gaseous InMe3(CO), name: carbonyltrimethylindium by binary-encounter-Bethe (BEB) theory on Hartree-Fock orbitals with an ωB97M-V threshold (remark: not checked against measurements) => Maxwellian electron-impact ionization rate coefficient at Te = 2 eV 5.5e-16 m³/s, Maxwellian electron-impact ionization rate coefficient at Te = 3 eV 3.8e-15 m³/s, Maxwellian electron-impact ionization rate coefficient at Te = 5 eV 2.2e-14 m³/s, Maxwellian electron-impact ionization rate coefficient at Te = 10 eV 1.1e-13 m³/s
hydrolytic cleavage of the silicon–oxygen bond of the SiO2 model compound SiF3-OSi(OH)3 facilitated by aqueous H2SO4, 1 M pre-complexed etchant, +3 explicit H2O, associative route by ωB97M-V/C-PCM//B3LYP-D4 (remark: this method missed its lab check) => free energy of activation ΔG_act (25 °C, max. rise from reactants or any prior minimum) 64.0 kJ mol⁻¹, log₁₀(k_TST/s⁻¹) per bond (25 °C, [preassociated etchant] = 1 M) 1.6
low-density a-InGaZnO4 (ρ = 4.75 g/cm³), In atom (neighbours O at 2.05, 2.06, 2.19, 2.25 and 2.31 Å; nearest metal In at 3.20 Å; 2.76 Å from the defect) at interstitial H (charge +1; as a hydroxyl; nearest metals In at 2.8 Å, In at 2.8 Å, Ga at 2.8 Å, In at 2.9 Å and Ga at 2.9 Å) by LAK on r²SCAN geometries (remark: such values missed their lab check, which had only other elements; a learned potential made the glass) => ¹¹⁵In quadrupolar coupling constant C_Q -324 MHz, ηQ 0.63
O-vacancy defect near the interface between GeO2 and Ge(001), 0.6 Å into the amorphous GeO2 from interface 1, total charge 0, reaction: Ge-Ge + HF → Ge-F + H-Ge by r²SCAN (remark: one path at one site in one model; the bonds that change differ from those named; may include a change elsewhere in the stack; not checked against measurements) => energy change from the isolated neutral site and gaseous HF to the initial state -0.43 eV, ETS relative to neutral site + HF(g) 0.51 eV
hydrogen-passivated Ge(100)-2×1 surface with one hydrogen atom on each dimer atom, etch step (*Ge)2(*GeH)GeH + HBr(g) → (*Ge)2GeHBr + *GeH2 (HBr breaking the Ge-Ge dimer bond), lateral cell size: 1.28 nm² by r²SCAN+rVV10 => difference in outward supercell dipole between the transition state and the starting surface (TS minus surface) -0.56 e Å, Hirshfeld charge at the saddle point on the Br atom taking part in the reaction -0.28 e, Hirshfeld charge at the saddle point on the H atom taking part in the reaction -0.04 e, out-of-plane dipole change per cell with the reaction products still adsorbed (relative to the surface before reaction, positive outwards) -0.19 e Å
gaseous Ni(CO)2, name: dicarbonylnickel by ωB97M-V//ωB97X-D3(BJ) => C 2p contribution to the orbital occupied by the extra electron at the optimized anion geometry 65 %, O 2p contribution to the orbital occupied by the extra electron at the optimized anion geometry 22 %, contribution from outside the free atoms' occupied shells to the extra electron's orbital in the optimised anion 13 %, excess-electron orbital RMS radius (optimised anion) 2.4 Å
two-atom system of uncharged Sn and Pt in free space, lowest electronic state found, positive when Pt carries the partial positive charge by scalar-relativistic r²SCAN => electric dipole moment at an internuclear distance of 1.5 Å -0.85 D, electric dipole moment at an internuclear distance of 1.6 Å -0.68 D, electric dipole moment at an internuclear distance of 1.8 Å -0.74 D, electric dipole moment at an internuclear distance of 2 Å -1.11 D, electric dipole moment at an internuclear distance of 2.2 Å -1.64 D
gas-phase reaction SiH3(NMe2) + H2O → SiH2(NMe2)(OH) + H2 by transition-state theory on ωB97M-V//PBE0-D3(BJ) (remark: not checked against measurements; the barrier from the reactants' complex may be much higher) => log10 of the effective first-order rate constant in s⁻¹ for 100 Pa of coreactant at 200 °C -12.1, log10 of the effective first-order rate constant in s⁻¹ for 100 Pa of coreactant at 300 °C -9.7, log10 of the effective first-order rate constant in s⁻¹ for 100 Pa of coreactant at 400 °C -7.9